Simulation summary

According to r2SCAN+rVV10, CuAsO4 (space group C2/m) has an electron effective mass of 3.50 m_e. At the DFT-r2SCAN level, tetragonal AgCu$_{2}$Pd$_{3}$ (space group P4/mmm) shows a field gradient Vzz (Cu) of -0.89 ×10²¹ V/m², a field gradient's asymmetry (Cu) of 0.00, a quadrupole coupling size (Cu) of 4.73 MHz, a highest NQR line (Cu) of 2.37 MHz, a field gradient Vzz (Ag) of -1.50 ×10²¹ V/m² and a field gradient's asymmetry (Ag) of 0.00. At the r2SCAN+rVV10 level, triclinic C$_{9}$H$_{8}$N$_{2}$O$_{7}$S (space group P$\bar{1}$) shows a nearest neighbours (H–O) of 0.97 Å, a nearest neighbours (H–N) of 1.04 Å, a nearest neighbours (C–H) of 1.08 Å, a nearest neighbours (O–N) of 1.22 Å, a nearest neighbours (C–O) of 1.31 Å and a nearest neighbours (C–N) of 1.33 Å. At the r2SCAN+rVV10 shifted to the HSE06 gap level, ZrS3 (space group Cmcm) shows a refractive index at 589 nm (along a) of 2.95, a refractive index at 589 nm (along b) of 2.74 and a refractive index at 589 nm (along c) of 3.11. According to DFT-r2SCAN, monoclinic Zn$_{11}$PtZr (space group C2/m) has a reflectance (450 nm) of 51 %, a reflectance (550 nm) of 54 %, a reflectance (633 nm) of 59 % and a reflectance (650 nm) of 60 %. At the DFT-r2SCAN level, Hf3In (space group I4/mmm) shows a bulk modulus of 110 GPa. According to r2SCAN+U, CuNi(SO4)2 (space group P21/c) has a gap slope with pressure of -8.3 meV/GPa, a calculated gap slope with log volume of 0.58 eV, a calculated least direct gap slope with log volume of 0.32 eV, a log moment slope with log volume of 0.01 and a hydrostatic bulk modulus of 70.4 GPa. At the DFT-r2SCAN level, orthorhombic Au$_{3}$Ag$_{2}$Ba (space group Cmcm) shows a reflectance (450 nm) of 51 %, a reflectance (550 nm) of 61 %, a reflectance (633 nm) of 61 % and a reflectance (650 nm) of 61 %.